r²SCAN+rVV10 gives benzotriazole adsorbed on β-Si3N4(0001) with 6.0 F and 6.0 NH per nm² (coverage 0.67 per nm², intact) a net QTAIM charge of the adsorbate of 0.05 e and an E_vac(after adsorption) − E_vac(before adsorption) of -0.66 eV.

r²SCAN+rVV10 predicts that HfI4 on amorphous SiO2 with 4.1 OH/nm² (molecular adsorption, coverage 0.69 nm⁻²) (remark: one small patch, and a learned potential made the glass; the surface is metastable, as it has a lower form) has a net QTAIM charge of the adsorbate of -0.02 e and an E_vac(after adsorption) − E_vac(before adsorption) of 0.91 eV.

rev-vdW-DF2 gives OC(O)C(O)O* on Cu(111) a net atoms-in-molecules (AIM) charge of the adsorbate of -1.31 e, a work function change upon adsorption at one adsorbate per 0.9 nm² of 1.05 eV and a largest harmonic frequency of the adsorbed species of 1734 1/cm.

rev-vdW-DF2 gives Hf(cyclo[CCHCHCHCH]) adsorbed on Hf/N-terminated HfN(100) (remark: the program warned about an electronic state) a net atoms-in-molecules (AIM) charge of the adsorbate of -0.24 e, a work function change upon adsorption at one adsorbate per 1.03 nm² of 0.48 eV and a largest harmonic frequency of the adsorbed species of 3125 1/cm.

rev-vdW-DF2 predicts that H* on Ru(0001) with 5.9 pre-adsorbed O* per nm² (simulation cell of 1.02 nm² in the surface plane) has a net atoms-in-molecules (AIM) charge of the adsorbate of -0.20 e, a work-function difference between the surface with and without the adsorbate of -0.02 eV and a largest harmonic frequency of the adsorbed species of 1220 1/cm.

r²SCAN+rVV10 gives MeOH adsorbed on GaN(0001), with NH2 on three in four of the top Ga atoms and NH3 on the rest (molecular adsorption, coverage 0.95 nm⁻²) (remark: the slab has an unscreened polarization field) a net QTAIM charge of the adsorbate of -0.05 e and an E_vac(after adsorption) − E_vac(before adsorption) of 0.17 eV.

rev-vdW-DF2 gives TaCp2 adsorbed on Si-terminated TaSi2(10-12) a net atoms-in-molecules (AIM) charge of the adsorbate of 0.37 e, a work function change upon adsorption at one adsorbate per 2.04 nm² of -0.60 eV and a largest harmonic frequency of the adsorbed species of 3173 1/cm.

r²SCAN+rVV10 predicts that SnCl4 on hydroxylated monoclinic ZrO2(-111) with 4.5 bridging OH per nm² (molecular adsorption, coverage 0.75 nm⁻²) (remark: a bond of the surface opens) has a net QTAIM charge of the adsorbate of -0.22 e and an E_vac(after adsorption) − E_vac(before adsorption) of 1.08 eV.

rev-vdW-DF2 predicts that O3 adsorbed on Ir(111) precovered with 9.7 O per nm² (1.03 nm² cell) (remark: the layer rearranges into a higher form than its reference, and a lower one may exist; it may split as it lands; the search may have missed a lower arrangement of the layer) has a net atoms-in-molecules (AIM) charge of the adsorbate of -0.71 e, a work-function difference between the surface with and without the adsorbate of 0.31 eV and a largest harmonic frequency of the adsorbed species of 778 1/cm.

rev-vdW-DF2 predicts that NH2 on Ru/Si-terminated RuSi(110) (CsCl prototype) has a net atoms-in-molecules (AIM) charge of the adsorbate of -0.63 e, a work function change upon adsorption at one adsorbate per 0.97 nm² of -0.56 eV and a largest harmonic frequency of the adsorbed species of 3450 1/cm.

r²SCAN+rVV10 gives SiH3(NMe2) adsorbed on Si(100)-(2×1), with one Cl on each dimer atom (coverage 0.85 per nm², intact) a net QTAIM charge of the adsorbate of 0.03 e and an E_vac(after adsorption) − E_vac(before adsorption) of -0.09 eV.

r²SCAN+rVV10 predicts that SiMe3(OEt) adsorbed on bare TiN(100) (coverage 0.86 per nm², intact) has a net QTAIM charge of the adsorbate of -0.08 e and a ΔΦ_ads of -0.71 eV.

r²SCAN+rVV10 predicts that CF2 adsorbed on bare anatase TiO2(101) (coverage 0.86 per nm², intact) (remark: at best metastable, as a reacted form is lower in r2SCAN+rVV10) has a net QTAIM charge of the adsorbate of 0.22 e and an E_vac(after adsorption) − E_vac(before adsorption) of 0.40 eV.

r²SCAN+rVV10 predicts that B2H6 on clean CoSi2(111) with a Si-Co-Si trilayer termination (molecular adsorption, coverage 0.91 nm⁻²) (remark: at best metastable, as a reacted form is lower in r2SCAN+rVV10) has a net QTAIM charge of the adsorbate of -0.04 e and a ΔΦ_ads of -0.04 eV.

rev-vdW-DF2 predicts that Mo((CH3)3CN)2(N(CH3)2) adsorbed on Mo(321) has a net atoms-in-molecules (AIM) charge of the adsorbate of -1.31 e, a work function change upon adsorption at one adsorbate per 1.67 nm² of -0.97 eV and a largest harmonic frequency of the adsorbed species of 3044 1/cm.

r²SCAN+rVV10 predicts that N2O on amorphous HfO2 with 6.7 OH/nm² (molecular adsorption, coverage 0.84 nm⁻²) (remark: one small patch, and a learned potential made the glass) has a net QTAIM charge of the adsorbate of -0.02 e and an E_vac(after adsorption) − E_vac(before adsorption) of -0.05 eV.